Zn₇S₂Se₃Te₂ in R3m, No. 160 was studied in r2SCAN meta-GGA, where its calculated band gap equals 0.84 eV.
ScSbO₄ in Cmmm, No. 65 was studied in DFT (PBEsol), where its static dielectric constant equals 14.9.
Sc2ZrIn in P4/mmm (+1% biaxial strain in the (001) plane) was studied in DFT (PBEsol) (remark: without LO-TO splitting), where its highest zone-center phonon frequency equals 214 cm⁻¹.
LaFe₂C₂ in I4/mmm, No. 139 (+4.5% biaxial strain in the (001) plane) was studied in MS1, where its volume equals 12.8 Å³ per atom.
Within DFT (PBEsol), Cs₂KRbCa₄Sb₄ in I4mm, No. 107 (-0.5% uniaxial strain along [100]) (remark: without LO-TO splitting) is found to have a highest zone-center phonon frequency of 223 cm⁻¹.
ScTeSe in Cm was studied in r2SCAN+SOC, where its volume equals 28.0 Å³ per atom.
CaPdSiN in P4/nmm, No. 129 was studied in MS-PBEl (remark: doubtful: the k-mesh, or the interpolation on it, may be too coarse), where its density of states within about 0.2 eV of the Fermi level equals 0.155 states/eV per atom.
Within PET-OMat-S+D3(BJ) (machine-learned potential), Si₂Te₃S in Cm, No. 8 is found to have a bulk modulus of 14 GPa.
Hf4GaGe in I422 was studied in r2SCAN meta-GGA, where its lattice constant a equals 6.653 Å, its lattice constant c equals 5.257 Å, its density equals 12.22 g/cm³, its mean distance to the nearest neighbour equals 2.770 Å and its mean distance from Ge to its 10 nearest neighbours equals 2.798 Å.
Cd₃IrAu₂ in P4/mmm, No. 123 (on the lattice of Mg3IrAu2) was studied in r2SCAN meta-GGA, where its resistivity times mean free path, ρλ (along c) equals 15.29 10⁻¹⁶ Ω m².
In₄AlSb₅ in I4̄, No. 82 was studied in SCAN+rVV10 (remark: doubtful: it includes the strain energy of another functional's geometry), where its formation energy equals -0.16 eV per atom.
LaFeIrSi2 in I-4m2 was studied in r2SCAN meta-GGA, where its calculated band gap equals 0.00 eV.
NaCa₂AsO in P4/mmm, No. 123 was studied in MACE-MPA-0+D3(BJ) (machine-learned potential), where its bulk modulus equals 64 GPa.
ScPt₂ in I4/mmm, No. 139 was studied in BLYP, where its volume equals 18.3 Å³ per atom.
Within GLLB-SC, Cd3Zn3S2Se4 in Cm is found to have a calculated band gap of 1.98 eV.
Sr₂SeH₂ in I4/mmm, No. 139 was studied in r2SCAN meta-GGA, where its static dielectric constant equals 12.2.